DFT results

P on Si's site near the interface of SiO2 on Si(001) (model 3), 7.7 Å from interface 1 on the Si side; TASK (remark: one site in one model; shallow levels aren't counted); stable charge across the gap of Si: 1 e
IrAl (Pm-3m), Ru migration by the vacancy mechanism, on Ir's site, paired with a vacancy of Ir; r²SCAN (remark: not checked against measurements; the ideal crystal is unstable in this method); solute-vacancy binding energy (positive if they attract): -0.10 eV
P21/c monoclinic phase of HfO₂ with Ti dopants occupying 12.5% of cation sites, epitaxially strained to the (001) plane of the polar phase at -2% biaxial strain, in its own lowest-energy orientation, single Hf₂₈Ti₄O₆₄ SQS; PBEsol (remark: not checked against measurements); energy relative to the polar Pca21 film: -59.9 meV per formula unit
Ir self-diffusion along the coincidence interface of Ir(111) with O-terminated α-quartz SiO2(0001), surface cell ratio 13:4, misorientation 13.9°, ε1 = -0.4% and ε2 = -0.4% in SiO₂; PBEsol (remark: the same calculation in r2SCAN missed its lab check; an idealized interface; metastable, as the host can rebuild around the defect); migration barrier of the Ir vacancy (along [-101]): 2.31 eV; migration barrier of the Ir vacancy (along [1-21]): 2.31 eV; migration barrier of the Ir self-interstitial (along [-101]): 1.93 eV; migration barrier of the Ir self-interstitial (along [1-21]): 1.93 eV
gallium arsenide (GaAs), Ga vacancy paired with As-site N, charge -3, C3v symmetry, local vibrational mode: the highest of 2, 2-fold degenerate; PBEsol at r2SCAN's lattice; harmonic wavenumber (64-site cell, one k-point): 594 cm-1
molybdenum (Mo) (Im3̄m), Ti-P complex formed by replacing two Mo atoms with one Ti and one P, 108-site supercell, 2.73 Å apart on lattice sites 2.73 Å apart, no shared host neighbours; r²SCAN; shortest P-Mo distance: 2.72 Å; displacement of P off the lattice site: 0.00 Å
NH₂/NH-terminated β-Si₃N₄(0001) (6.0 NH₂ nm⁻², 6.0 NH nm⁻²), band of the twist of NH2 bonded to Hf and Si (mixed with the rock of NH2 bonded to Hf and Si; the lower in wavenumber of 2 such; one mode per cell) at the reacting site before the step N-HfCl2(NH2)* + NH3 → N-HfCl(NH2)2* + HCl (earlier: HfCl4 binds at N-H and loses Cl as HCl, then NH3 replaces the grafted group's Cl with NH2, releasing HCl), simulation cell of 1.5 nm²; r2SCAN+rVV10 (remark: such values missed their lab check in r2SCAN+rVV10); harmonic wavenumber: 944 cm-1
an As dangling bond (backed by two Ga and one As) near the interface of Al2O3 on As-terminated GaAs(001), 1.2 Å into the GaAs from interface 1, the upper As-terminated (001) face of GaAs against Al2O3, total charge 0, reaction: As-H → bare As + H on a nearby anion; r2SCAN + harmonic transition-state theory (remark: one path at one site in one model; only H's modes are counted; no tunnelling; not checked against measurements); kinetic isotope effect on the forward rate, hydrogen over deuterium (at 125 °C): 2.2; kinetic isotope effect on the forward rate, hydrogen over deuterium (at 400 °C): 1.7; kinetic isotope effect on the reverse rate, hydrogen over deuterium (at 125 °C): 5.3; kinetic isotope effect on the reverse rate, hydrogen over deuterium (at 400 °C): 2.8
wurtzite ZnO (P63mc), Cu on Zn's site next to S on O's site, charge +1, spin 1, about Cs symmetry, nucleus: Zn with 4 O at 1.94 to 2.03 Å, 3.03 Å from the atom with the most spin; HSE06; quadrupole coupling eQVzz/h of ⁶⁷Zn: 15.1 MHz; field-gradient asymmetry η: 0.29; net spin on the atom (in its Voronoi cell): 0.004 electrons; net s spin on the atom (in its PAW sphere): -0.002 electrons; net d spin on the atom (in its PAW sphere): 0.005 electrons
the reaction CH3OH* → CH3O* + H* on Ru(0001) precovered with 5.9 CH3 per nm², 1.02 nm² cell; harmonic transition-state theory on r2SCAN+rVV10//rev-vdW-DF2 (remark: the same calculation in rev-vdW-DF2 missed its lab check on clean surfaces' barriers); log10 of the forward rate constant in s⁻¹ (200 °C): 8.5; log10 of the forward rate constant in s⁻¹ (300 °C): 9.3; log10 of the forward rate constant in s⁻¹ (400 °C): 9.9; log10 of the backward rate constant in s⁻¹ (300 °C, per site at unit coverages): 3.8
ordered Hf₀.₅Zr₀.₅O₂ (Cmmm), Zr-site Ce, chemical potentials referenced to the elemental phases; r2SCAN with HSE06 band edges (remark: not checked against measurements); formation energy with Fermi level in mid gap: 0.88 eV; most stable charge with Fermi level in mid gap: 0.00 e
gas-phase dissociative ionization e⁻ + ScEt2(OH) → ScEt(OH)⁺ + C2H5 + 2 e⁻; PBE0-D3(BJ)//ωB97X-D3(BJ) (remark: not checked against measurements); thermochemical threshold energy at 0 K: 8.29 eV
one gallium atom on free-standing monolayer 1H-MoSe₂ with oxygen in place of one selenium of the upper face, landing site when arriving from above; r2SCAN+rVV10; Bader charge of Ga: 0.73 e; shortest Ga-O distance: 2.00 Å
a shorted capacitor of tetragonal (P4mm) KNbO3 (001) between Ru-ended RuAl(001) electrodes, 16 cation planes thick, ending in NbO2 below and KO above, CsCl-type RuAl strained to fit the film, abrupt single-domain model, polarized toward the top interface, at the interface that the polarization points away from; r2SCAN+rVV10 (remark: not checked against measurements; the electrode is strained by up to 5.8%); distance from the film's outermost cations to the electrode's first plane: 2.11 Å; buckling of the electrode's first plane: 0.00 Å; Bader charge of the nearer half of the electrode: 0.76 e/nm²; mean Bader charge of the film's outermost O: -1.17 e; greatest height of the film's O beyond its outermost cations: 0.02 Å
clean NiSi(010) slab (Miller indices referred to the Pnma cell with b shortest), N atom (bonded to C and W) of intact adsorbed W(NtBu)2(NMe2)2, adsorbed at a surface density of 0.44 × 10¹⁴ per cm²; RPBE ΔSCF on r2SCAN+rVV10 geometries (remark: not checked against measurements; the thin slab distorts; the surface is metastable, as it has a lower form; partly dissociated, with a bond stretched by over 18%); core-level N 1s binding-energy shift (relative to N bonded to C and W in gaseous W(NtBu)2(NMe2)2, after adding the adsorbate-free surface's work function): -0.08 eV
hydroxylated (0001) surface of α-Al₂O₃ with a bridging OH density of 15.3 nm⁻², Al atom (bonded to 3 C, and to O of the surface) of intact adsorbed Al2Me6, adsorbed at a surface density of 0.73 × 10¹⁴ per cm²; PBEsol ΔSCF on r2SCAN+rVV10 geometries (remark: its lab check passed, but had no case like this; partly dissociated, with a bond stretched by over 18%); core-level Al 2p3/2 binding-energy shift (relative to the substrate's own line): -0.18 eV